The reaction [C2H6N]* + MoO2Cl2 → Cl* + [C2H6N]MoO2Cl at a full inhibitor layer of (dimethylamino)trimethylsilane (bound by SiMe3(NMe2) + F* → C2H6N* + SiC3H9F; 2.5 per nm²), less one molecule per cell, on fluorine-functionalized amorphous HfO2 at a coverage of 6.7 F/nm² (1.19 nm² cell) was studied in r2SCAN+rVV10 (remark: one patch of a glass that a learned potential made; the slab has a lower form), where its reacting Mo–N bond distance at the saddle point equals 2.27 angstrom, its reacting Cl–Hf bond distance at the saddle point equals 2.67 angstrom, its reacting Mo–Cl bond distance at the saddle point equals 2.40 angstrom and its reacting N–Hf bond distance at the saddle point equals 3.09 angstrom.

Within r2SCAN+rVV10, the reaction N-H* + MoCl5 → N-MoCl4* + HCl at a full inhibitor layer of phenol (bound by phenol → C6H5O* + H*; 1.7 per nm²), less one molecule per cell, on amorphous Si3N4 with 4.3 NH2 and 4.3 NH per 100 Å² of surface (1.16 nm² cell) (remark: one patch of a glass that a learned potential made; the slab has a lower form) is found to have a reacting Mo–N bond distance at the saddle point of 2.19 angstrom, a reacting N–H bond distance at the saddle point of 1.05 angstrom, a reacting Mo–Cl bond distance at the saddle point of 3.14 angstrom and a reacting H–Cl bond distance at the saddle point of 1.99 angstrom.